Within r2SCAN+rVV10, RbNa2Au3As2 (R-3m, rhombohedral) is found to have a formation energy of -0.48 eV per atom.

Cu6PS5Br (R3c, rhombohedral) was studied in r2SCAN shifted to the HSE06 gap, where its theoretical onset above band gap equals 0.66 eV, its onset of direct absorption at 10 per μm equals 3.23 eV, its direct absorption at 589 nm equals 0.11 per μm and its efficiency of an ideal solar cell 0.5 μm thick by direct absorption equals 10.7 %.

Ta3In (P4/mmm, tetragonal) was studied in r2SCAN meta-GGA, where its interband ε2 (0.5 eV) equals 32, its interband ε2 (0.75 eV) equals 25, its interband ε2 (1 eV) equals 28, its interband ε2 (1.25 eV) equals 28, its interband ε2 (1.5 eV) equals 35 and its interband ε2 (2 eV) equals 22.

La4GaSbN (Cmcm, orthorhombic) was studied in r2SCAN+rVV10, where its unscreened plasma energy of free electrons equals 2.03 eV, its least unscreened plasma energy over polarisations equals 1.93 eV, its lowest plasmon equals 11.71 eV, its sunlight absorbed by an opaque piece equals 53 %, its daylight through a 10 nm film equals 38 % and its width of hyperbolic range equals 0.00 eV.

ZrV2Ga2 (I4/mmm) was studied in r2SCAN meta-GGA, where its mean Bader charge (Zr) equals 1.47 e, its mean Bader charge (V) equals 0.50 e and its mean Bader charge (Ga) equals -1.23 e.

Rb2Mn3O4 (C2/c, monoclinic) was studied in r2SCAN+U, where its hole mass (along b) equals 1.8 m_e, its hole mass (at 18° from the normal to the bc plane) equals 8.5 m_e and its hole mass (at 18° from c) equals 10 m_e.

Ca2RhIn6 (P-3m1, trigonal) was studied in r2SCAN meta-GGA, where its shear modulus equals 16.3 GPa, its Young's modulus equals 44.7 GPa, its Poisson ratio equals 0.37, its density equals 6.58 g/cm³, its hydrostatic bulk modulus equals 57.2 GPa and its universal anisotropy index equals 0.82.

Within r2SCAN meta-GGA, the 99Ru Mössbauer spectrum of Sc2Ru3Sn (Cmmm) is found to have a mean isomer shift against Ru metal of -0.40 mm/s.

SrMnGe (P4/nmm, tetragonal) was studied in r2SCAN+rVV10, where its field gradient Vzz (Sr) equals 1.71 ×10²¹ V/m², its field gradient's asymmetry (Sr) equals 0.00, its quadrupole coupling size (Sr) equals 12.6 MHz, its highest NQR line (Sr) equals 2.11 MHz, its field gradient Vzz (Mn) equals 1.29 ×10²¹ V/m² and its field gradient's asymmetry (Mn) equals 0.00.

CaPtSn2 (P21/m) was studied in r2SCAN meta-GGA, where its interband ε2 (0.5 eV) equals 37, its interband ε2 (0.75 eV) equals 31, its interband ε2 (1 eV) equals 23, its interband ε2 (1.25 eV) equals 17, its interband ε2 (1.5 eV) equals 15 and its interband ε2 (2 eV) equals 13.

Within r2SCAN meta-GGA, Nb2Pd4Au3 (C2/m, monoclinic) is found to have a shear modulus of 70.7 GPa, a Young's modulus of 190 GPa, a Poisson ratio of 0.34, a density of 13.8 g/cm³, a hydrostatic bulk modulus of 199 GPa and a universal anisotropy index of 0.87.

Sr2Pd6AlP (R-3m, rhombohedral) was studied in r2SCAN meta-GGA, where its volume equals 20.3 Å³ per atom.

Within r2SCAN meta-GGA, Co3AuSi6 (R-3m, rhombohedral) is found to have a volume of 13.4 Å³ per atom.

Within r2SCAN+rVV10, CaC8O4F4·4H2O (P2_1/m, monoclinic) is found to have a hole mass (at 2° from a) of 6.2 m_e and a hole mass (at 2° from the normal to the ab plane) of 31 m_e.

Within r2SCAN meta-GGA, Ca2Mg5Si8O22F2 (C2/m) is found to have a gap slope with pressure of 60.1 meV/GPa, a theoretical gap slope with log volume of -4.99 eV, a theoretical least direct gap slope with log volume of -4.99 eV and a hydrostatic bulk modulus of 82.9 GPa.

Within r2SCAN meta-GGA, K3Na2TlF9 (P-3m1) is found to have a theoretical whole band gap of the insulating spin of 4.90 eV.

Sr2Pd3Si2 (C2/m, monoclinic) was studied in r2SCAN meta-GGA, where its elastic constant (C44) equals 26.9 GPa, its elastic constant (C55) equals 28.5 GPa, its elastic constant (C66) equals 17.2 GPa, its elastic constant (C15) equals -13.3 GPa, its elastic constant (C25) equals -7.6 GPa and its elastic constant (C35) equals 13.9 GPa.

Sn2Ge2O7 (P-1, triclinic) was studied in r2SCAN shifted to the HSE06 gap, where its refractive index at 589 nm (at 34° from c) equals 2.01, its refractive index at 589 nm (at 38° from b) equals 2.04 and its refractive index at 589 nm (at 41° from a) equals 2.07.

Ca3Pt4Cd8 (Fm-3m) was studied in r2SCAN meta-GGA (remark: metallic, and in good metals electrons carry most of the heat), where its bulk over shear modulus equals 3.24, its longitudinal sound speed equals 3.57 km/s, its transverse sound speed equals 1.67 km/s, its mean sound speed equals 1.88 km/s, its Debye temperature equals 204 K and its minimum lattice thermal conductivity equals 0.51 W/(m K).

PbYIO6 (P-31c, trigonal) was studied in r2SCAN meta-GGA, where its bulk over shear modulus equals 2.30, its longitudinal sound speed equals 4.69 km/s, its transverse sound speed equals 2.46 km/s, its mean sound speed equals 2.75 km/s, its Debye temperature equals 329 K and its minimum lattice thermal conductivity equals 0.86 W/(m K).

Within r2SCAN+U, FeAsO4 (P6422) is found to have a magnetic moment of 0.00 μB per atom.

Within HSE06 hybrid DFT, W2MoSe2S4 (P-6m2, hexagonal) is found to have a theoretical least direct gap of 1.59 eV, a theoretical band gap with spin-orbit coupling of 1.43 eV and a theoretical least direct gap with spin-orbit coupling of 1.45 eV.

KBaMnO4 (Pnma, orthorhombic) was studied in r2SCAN+U, where its hole mass (along b) equals 3.0 m_e, its hole mass (along a) equals 4.9 m_e and its hole mass (along c) equals 5.2 m_e.

Zr3Mn2 (C2/c, monoclinic) was studied in r2SCAN meta-GGA, where its density equals 6.41 g/cm³.

Within r2SCAN meta-GGA, Sc4Sb2N (I4/mmm, tetragonal) is found to have a unscreened plasma energy of free electrons of 3.09 eV, a least unscreened plasma energy over polarisations of 2.54 eV, a lowest plasmon of 15.51 eV, a sunlight absorbed by an opaque piece of 54 %, a daylight through a 10 nm film of 50 % and a width of hyperbolic range of 0.00 eV.

Within r2SCAN+rVV10, C12H14N4O4Zn (C2/c) is found to have an electrons per atom (filled shells, Zn 3d) of 10, a band centre from the valence band top (filled shells, Zn 3d) of -3.96 eV, an electrons per atom (filled shells, C 2p) of 2.7, a band centre from the valence band top (filled shells, C 2p) of -5.26 eV, an electrons per atom (filled shells, O 2p) of 4.8 and a band centre from the valence band top (filled shells, O 2p) of -3.48 eV.

NaLi2ScBr6 (C2) was studied in r2SCAN+rVV10 shifted to the HSE06 gap, where its refractive index at long wavelengths equals 1.83, its electronic permittivity equals 3.34, its refractive index at 589 nm equals 1.87, its birefringence at long wavelengths equals 0.023, its birefringence at 589 nm equals 0.027 and its Abbe number equals 27.

Ba2LaNpO6 (P21/c) was studied in r2SCAN+U, where its mean Bader basin volume (Ba) equals 24.4 Å³, its mean Bader basin volume (La) equals 18.3 Å³, its mean Bader basin volume (Np) equals 14.9 Å³ and its mean Bader basin volume (O) equals 15.5 Å³.

BaAs2S4 (P1, triclinic) was studied in r2SCAN+rVV10, where its mean Bader charge (Ba) equals 1.53 e, its mean Bader charge (As) equals 0.80 e and its mean Bader charge (S) equals -0.78 e.

Within r2SCAN meta-GGA, VCr2Ir3 (Cmmm) is found to have an absorption of a small sphere in water (400 to 700 nm) of 7.6 μm²/μm³ and an absorption of a small sphere in water (700 to 1350 nm) of 3.1 μm²/μm³.

Within r2SCAN meta-GGA, MgPdPt (P6_3/mmc, hexagonal) is found to have a quadrupole coupling size (Pd) of 82.5 MHz and a highest NQR line (Pd) of 24.7 MHz.

Within r2SCAN+rVV10, FrBiTe2 (R-3m, rhombohedral) is found to have a nearest neighbours (Bi–Te) of 3.17 Å and a nearest neighbours (Fr–Te) of 3.85 Å.